Computed values

1. α-quartz silica in #154, zirconium substitutional on silicon (ZrSi), charge 0, atom: O with 1 Si at 1.61 Å and 1 Zr at 1.94 Å, 1.9 Å from the defect: DFT (r2SCAN) ground-state q_Bader(O) -1.45 e, shift in the QTAIM atomic charge of O from its value in the defect-free crystal 0.17 e
2. hydroxylated monoclinic HfO2(-111), with 2.3 terminal OH and 2.3 bridging OH per nm², surface O atom (bonded to 3 Hf, and to Zr of the adsorbate; 1.4 Å below the adsorbate-free surface's top heavy atom) beside intact adsorbed ZrCl4, coverage 0.76 per nm²: r²SCAN on r²SCAN+rVV10 geometries (remark: at best metastable, as a reacted form is lower; a bond of the surface opens) ground-state partial charge on O from Bader analysis -1.37 e, Q_Bader of O (final state, incl. core-hole charge) -0.84 e